Computed values

DFT (r2SCAN) run on tetragonal AsLaNiRhSn (P4/nmm, No. 129) finished: elastic stiffness constant C11 = 142 GPa, elastic stiffness constant C12 = 110 GPa, elastic stiffness constant C13 = 89.9 GPa, elastic stiffness constant C33 = 169 GPa, elastic stiffness constant C44 = 56.2 GPa, elastic stiffness constant C66 = 55.8 GPa
r2SCAN+rVV10 run on monoclinic indium(II) selenide finished: elastic stiffness constant C11 = 119 GPa, elastic stiffness constant C12 = 29.6 GPa, elastic stiffness constant C13 = 30.7 GPa, elastic stiffness constant C22 = 78.9 GPa, elastic stiffness constant C23 = 16.5 GPa, elastic stiffness constant C33 = 23.4 GPa
DFT (r2SCAN) run on Sr2AuAl (P21/m) finished: elastic stiffness constant C11 = 59.3 GPa, elastic stiffness constant C12 = 28.7 GPa, elastic stiffness constant C13 = 22.0 GPa, elastic stiffness constant C22 = 53.5 GPa, elastic stiffness constant C23 = 23.9 GPa, elastic stiffness constant C33 = 54.7 GPa
r2SCAN+rVV10 run on orthorhombic C8H4CuN2O4 (Pnma, No. 62) finished: elastic stiffness constant C44 = 4.8 GPa, elastic stiffness constant C55 = 15.0 GPa, elastic stiffness constant C66 = 0.7 GPa